DFT results

When AlCuLa (P4/nmm, No. 129) is calculated with r2SCAN, the basal-plane ρe-ph at 300 K is 38.66 μΩ cm, the e-ph resistivity at 300 K (I ∥ c) is 92.82 μΩ cm, the λep is 0.661 and the electron mean free path at 300 K is 3.686 nm.

We ran r2SCAN on RuSi₂V₅ (P4̄m2, No. 115) (with the lattice vectors of V₅RuGe₂) and found that its basal-plane ρe-ph at 300 K is 68.18 μΩ cm, its e-ph resistivity at 300 K (I ∥ c) is 47.50 μΩ cm, its λep is 0.457 and its electron mean free path at 300 K is 3.032 nm.

When AlYZr (P4/nmm, No. 129) is calculated with r2SCAN, the basal-plane ρe-ph at 300 K is 71.99 μΩ cm, the e-ph resistivity at 300 K (I ∥ c) is 86.92 μΩ cm, the λep is 0.508 and the electron mean free path at 300 K is 2.884 nm.

We ran PBEsol on PtRh (R3̄m, No. 166) and found that its basal-plane ρe-ph at 300 K is 7.221 μΩ cm, its e-ph resistivity at 300 K (I ∥ c) is 6.098 μΩ cm, its λep is 0.441 and its electron mean free path at 300 K is 5.952 nm.